Relaxed structures from a DFT study of Si on Ga's site next to Si on Ga's site in GaP (F-43m)

They can include metastable forms and reference structures, such as a clean host or a free molecule. Learned potentials proposed many of the starting structures, and made any amorphous part.

A periodic cell (Ga126P128Si2), relaxed in r2SCAN:
256
Lattice="-10.9039 10.9039 10.9039 10.9039 -10.9039 10.9039 10.9039 10.9039 -10.9039" pbc="T T T"
Ga 8.184 10.879 -8.174
P 9.549 9.535 -6.817
Ga 8.182 8.175 -5.453
Ga 13.623 8.179 -5.466
Ga 5.459 10.903 -5.458
Ga 5.453 5.449 -5.449
P 6.812 4.085 -4.085
P 4.103 6.829 -4.09
P 9.543 6.813 -4.09
P 6.823 9.546 -4.092
P 12.265 9.538 -4.091
P 4.094 12.267 -4.093
P 4.09 17.713 -4.085
Ga 5.449 2.723 -2.721
Ga 10.908 2.734 -2.732
Ga 13.641 5.443 -2.729
Ga 2.744 5.479 -2.721
Ga 8.178 5.451 -2.725
Ga 5.462 8.187 -2.724
Ga 10.907 8.173 -2.725
Ga 2.732 10.904 -2.726
Ga 8.184 10.904 -2.723
Ga 5.457 13.626 -2.725
Ga 2.733 16.344 -2.723
P 6.815 1.364 -1.36
P 4.079 4.083 -1.362
P 9.543 4.09 -1.363
P 15.017 4.07 -1.369
P 1.367 6.827 -1.362
P 6.814 6.813 -1.362
P 12.274 6.808 -1.363
P 4.095 9.545 -1.361
P 9.541 9.535 -1.361
P 1.366 12.265 -1.363
P 6.818 12.265 -1.36
P 4.093 14.986 -1.36
P 1.372 17.703 -1.354
P 17.771 1.379 -1.329
Ga 5.452 0.001 0
Ga 2.74 2.723 0.032
Ga 8.178 2.728 0.001
Ga 13.637 2.721 -0.008
Ga 5.448 5.449 0.002
Ga 0.002 5.47 0.003
Ga 10.906 5.451 0.002
Ga 2.729 8.185 0.004
Ga 8.176 8.176 0.006
Ga 13.62 8.184 0.004
Ga 0 10.903 0.001
Ga 5.457 10.903 0.008
Ga 10.896 10.905 0.004
Ga 2.729 13.624 0.005
Ga 5.433 16.371 0.005
Ga 2.661 19.143 0.017
P 1.225 -1.209 1.226
P 15.017 1.358 1.344
P 4.093 1.355 1.374
P 9.541 1.36 1.358
P 1.363 4.095 1.364
P 6.815 4.089 1.364
P 12.274 4.083 1.358
P -1.363 6.827 1.368
P 4.088 6.815 1.362
P 9.542 6.812 1.367
P 1.365 9.546 1.366
P 6.816 9.538 1.371
P 12.256 9.543 1.371
P -1.364 12.265 1.367
P 4.092 12.265 1.369
P 9.533 12.269 1.367
P 1.365 14.988 1.366
P 6.803 15 1.368
P -1.355 17.703 1.373
P 4.053 17.748 1.351
Ga 10.907 -2.719 2.718
Ga 2.674 -0.017 2.675
Ga 8.176 0 2.722
Ga 13.641 0 2.714
Ga 0.031 2.723 2.741
Ga 5.453 2.727 2.729
Ga 10.906 2.721 2.719
Ga 16.353 2.731 2.726
Ga -2.722 5.479 2.745
Ga 2.729 5.456 2.73
Ga 8.172 5.456 2.732
Ga 13.628 5.45 2.725
Ga 0.003 8.185 2.73
Ga 5.45 8.172 2.735
Ga 10.892 8.181 2.738
Ga -2.727 10.904 2.733
Ga 2.736 10.898 2.737
Ga 8.177 10.905 2.738
Ga 0.004 13.624 2.73
Ga 5.454 13.625 2.738
Ga -2.724 16.344 2.734
Ga 2.722 16.366 2.723
Ga 0.016 19.143 2.662
P 6.808 -4.086 4.085
P 12.267 -4.082 4.081
P 4.061 -1.357 4.062
P 9.541 -1.362 4.084
P 14.996 -1.363 4.086
P 1.373 1.355 4.094
P 6.813 1.36 4.086
P 12.274 1.361 4.081
P 17.728 1.363 4.074
P -1.363 4.083 4.08
P 4.088 4.088 4.089
P 9.538 4.078 4.08
P 14.99 4.088 4.091
P -4.091 6.829 4.104
P 1.361 6.815 4.089
P 6.817 6.817 4.096
P 12.262 6.81 4.088
P -1.362 9.545 4.096
P 4.095 9.538 4.096
P 9.519 9.527 4.106
P 6.799 12.245 4.104
P -4.094 12.267 4.095
P 1.368 12.265 4.093
P -1.36 14.986 4.094
P 4.085 14.998 4.086
P -4.086 17.713 4.091
P 1.35 17.748 4.054
Ga 5.447 -5.449 5.448
Ga 10.899 -5.437 5.443
Ga 8.171 -2.72 5.446
Ga 5.432 -0.001 5.433
Ga 10.907 0 5.446
Ga -2.722 2.723 5.45
Ga 0.001 5.449 5.449
Ga 10.894 5.442 5.443
Ga 5.449 5.457 5.45
Ga 13.634 8.164 5.447
Ga 0.004 16.371 5.434
Ga 13.63 -2.724 5.451
Ga -0.001 0.001 5.453
Ga 2.728 2.727 5.454
Ga 8.175 2.722 5.451
Ga 13.628 2.725 5.453
Ga -5.45 5.449 5.454
Ga -2.725 8.187 5.463
Ga 2.734 8.172 5.451
Ga 8.099 8.23 5.505
Ga 5.504 10.823 5.505
Ga -5.459 10.903 5.46
Ga 0.007 10.903 5.458
Ga 10.89 10.868 5.466
Ga -2.725 13.626 5.458
Ga 2.737 13.625 5.455
Ga 8.145 13.607 5.468
P 6.818 -6.806 6.819
P 12.301 -6.763 6.796
P 4.084 -4.086 6.809
P 9.538 -4.079 6.811
P 6.802 -1.358 6.803
P 12.269 -1.36 6.813
P -1.361 1.364 6.816
P 4.085 1.36 6.814
P 9.542 1.36 6.811
P -4.086 4.085 6.813
P 1.363 4.089 6.816
P 6.81 4.084 6.811
P 12.263 4.088 6.814
P -1.363 6.813 6.815
P 4.095 6.817 6.818
P 9.511 6.8 6.784
P -4.093 9.546 6.824
P 1.37 9.538 6.817
P 12.269 9.52 6.82
P 4.103 12.245 6.8
P -1.361 12.265 6.819
P 1.367 15 6.804
P 6.93 9.654 6.931
Ga 10.932 8.086 8.124
Ga 5.504 8.23 8.1
Ga 5.467 13.607 8.146
Ga 10.95 -8.103 8.158
Ga 8.182 -5.439 8.183
Ga 5.445 -2.72 8.172
Ga 10.903 -2.719 8.176
Ga 2.721 0 8.177
Ga 8.171 0 8.172
Ga 0 2.728 8.179
Ga 5.45 2.722 8.176
Ga 10.905 2.72 8.177
Ga 8.176 5.442 8.177
Ga -2.726 5.451 8.179
Ga 2.731 5.456 8.173
Ga -5.454 8.175 8.183
Ga 0.005 8.176 8.177
Ga -8.175 10.879 8.185
Ga -2.724 10.904 8.185
Ga 2.737 10.905 8.178
Si 8.823 11.412 8.823
P 12.258 -9.524 9.534
P 9.547 -6.796 9.548
P 6.81 -4.079 9.539
P 4.083 -1.362 9.542
P 9.537 -1.359 9.538
P 1.357 1.36 9.542
P 6.81 1.36 9.543
P -1.364 4.09 9.544
P 4.079 4.078 9.539
P 9.538 4.079 9.539
P -4.091 6.813 9.544
P 1.366 6.812 9.543
P 6.783 6.8 9.512
P 9.549 9.405 9.55
P -6.818 9.535 9.55
P -1.362 9.535 9.542
P 4.105 9.528 9.52
P 1.366 12.269 9.534
Si 10.597 11.141 10.598
Ga 5.442 -5.437 10.9
Ga 8.175 -2.719 10.904
Ga 5.445 0 10.908
Ga -2.733 2.734 10.909
Ga 2.718 2.721 10.907
Ga 8.176 2.72 10.906
Ga 5.442 5.442 10.895
Ga 10.901 5.436 10.902
Ga 0.001 5.451 10.907
Ga 8.123 8.086 10.933
Ga -2.726 8.173 10.908
Ga 2.737 8.181 10.893
Ga 0.003 10.905 10.897
Ga 5.465 10.868 10.891
Ga 8.157 -8.103 10.951
P 9.533 -9.525 12.259
P 6.795 -6.764 12.302
P 4.08 -4.082 12.268
P 6.812 -1.36 12.27
P 4.08 1.361 12.275
P 1.357 4.083 12.275
P 6.813 4.088 12.264
P -1.364 6.808 12.275
P 4.087 6.81 12.263
P -4.092 9.538 12.266
P 1.37 9.543 12.257
P 6.819 9.52 12.27
Ga 5.45 -2.724 13.631
Ga 2.713 0 13.642
Ga -0.009 2.721 13.638
Ga 5.452 2.725 13.629
Ga -2.73 5.443 13.642
Ga 2.724 5.45 13.629
Ga -5.467 8.179 13.624
Ga 5.446 8.164 13.635
P 4.085 -1.363 14.997
P 1.343 1.358 15.018
P -1.37 4.07 15.018
P 4.09 4.088 14.991
Ga 2.725 2.731 16.354
P 4.073 1.363 17.729
P -1.33 1.379 17.772
